Q: What does DFT (r2SCAN) give for TiNbF6 (Fm-3m, #225)?
A: The atomic volume is 16.3 Å^3/atom.

Task: estimate the DD-RSH-CAM result for PS (C2/c, #15).
Answer: computed direct gap Eg,dir 3.861 eV

Task: estimate the PET-OMat-S (machine-learned potential) result for ZnLaRu2Ge2 (P4mm).
Answer: ΔEf -0.41 eV atom⁻¹

Q: What does r2SCAN+SOC give for HfWGeSi3 (P4mm, #99)?
A: The ΔEf is -0.20 eV atom⁻¹.

Task: estimate the MACE-MPA-0 (machine-learned potential) result for K3Ta2BiO9 (P-3m1, #164).
Answer: atomic volume 13.8 Å^3/atom

Q: What does hybrid DFT (HSE06) give for BaHfSiO5 (C2/c, #15)?
A: The ΔEf is -3.26 eV atom⁻¹.

Q: What does hybrid DFT (HSE06) give for In2Al5Sb4As3 (R3m, #160) (under 2 GPa)?
A: The computed direct gap Eg,dir is 1.192 eV.

Task: estimate the DFT (PBEsol) result for In2Al4P3Sb3 (P3m1, #156) ((11-20) plane strained biaxially by -3%).
Answer: computed band-gap energy 0.00 eV

Task: estimate the DD-r2SCANH result for Ba2SnI6 (C2/m) (on the lattice of Sr2SnI6).
Answer: computed direct gap Eg,dir 3.863 eV

Q: What does DFT (r2SCAN) give for NaScTiPbO6 (R3)?
A: The average high-frequency dielectric constant is 5.191, the mean long-wavelength refractive index is 2.278 and the double refraction (ne − no) is -0.032.

Task: estimate the hybrid DFT (HSE06) result for CsKAuAs (P21/m) (at 2 GPa).
Answer: computed direct gap Eg,dir 1.425 eV

Task: estimate the DFT (r2SCAN) result for SnHf4O9 (C2, #5) (remark: doubtful: two programs disagree under PBEsol).
Answer: hole eff. mass (directional harmonic avg.) 2.353 mₑ

Task: estimate the PET-OMAD-S (machine-learned potential) result for AgPtPd2 (P4/mmm, #123) (remark: without LO-TO splitting).
Answer: maximum zone-center phonon frequency (no LO-TO splitting) 217 cm⁻¹

Task: estimate the PBEsol+DMFT result for Ti2CuAl3 (R-3m, #166) ((11-20) plane strained biaxially by +2.25%).
Answer: long-time d-shell moment in the paramagnet (maximum over sites) 0.404 μB, highest instantaneous on-site magnetic moment of the d electrons 1.691 μB and quasiparticle mass enhancement factor m*/mb 1.321

Task: estimate the DFT (r2SCAN) result for LiLa2NbO6 (P21/c) (+1% biaxial strain in the (001) plane) (remark: without LO-TO splitting).
Answer: maximum zone-center phonon frequency (no LO-TO splitting) 711 cm⁻¹

Q: What does DFT (r2SCAN) give for Y4AsBi2Sb (Cmmm, #65)?
A: The average nearest-neighbor distance around Bi (CN = 6) is 3.088 Å.